First-principles data

- manganese–nickel neutral-atom pair in isolation, lowest-energy electronic solution found, vs. two non-interacting atoms: scalar-relativistic ωB97M-V (remark: not checked against measurements) interaction energy (0.25 Å apart) 7579.4 eV, interaction energy (0.3 Å apart) 4886.8 eV, interaction energy (0.35 Å apart) 3326.7 eV, interaction energy (0.4 Å apart) 2361.8 eV, interaction energy (0.45 Å apart) 1635.0 eV, interaction energy (0.5 Å apart) 1138.7 eV
- potassium–antimony neutral-atom pair in isolation, lowest-energy electronic solution found, vs. two non-interacting atoms: scalar-relativistic MP2 (remark: not checked against measurements) interaction energy (2 Å apart) 4.737 eV, interaction energy (2.2 Å apart) 2.599 eV, interaction energy (2.4 Å apart) 1.056 eV, interaction energy (2.6 Å apart) 0.136 eV, interaction energy (2.8 Å apart) -0.483 eV